DFT results

B3LYP-D4/C-PCM with 12 explicit outer waters predicts that aqueous [Sc(H2PO4)(H2O)5]²⁺ (octahedral, singlet, ligand bound by 1 phosphoryl O, protonated at phosphoryl O ×2; ligand, in any protonation state: phosphate) has a ⟨r(Sc–O_phosphoryl)⟩ of 2.009 Å, a mean scandium–oxygen distance for inner-sphere water ligands of 2.147 Å, a number of H-bonds donated to outer-shell waters of 11 and a number of hydrogen bonds accepted from outer-sphere water molecules of 4.